{"formula": "disilicon dinitride oxide", "sg": "Cmc2_1", "case": "phosphorus–phosphorus complex (PSi–PSi), charge -1, spin 1/2, about C1 symmetry, nucleus: P with 3 N at 1.53 to 1.69 Å and 1 O at 1.59 Å, part of the defect, 4.84 Å from the atom with the most spin", "xc": "PBEsol on HSE06 geometries", "remark": "this charge is never the stable one; the isotropic part lacks core polarization; in a test radical the isotropic part was over 25% off the all-electron value", "isotropic hfcc a(³¹P) [MHz]": -0.17, "axial hyperfine parameter b of phosphorus-31 (with A∥ = a + 2b) [MHz]": 0.24}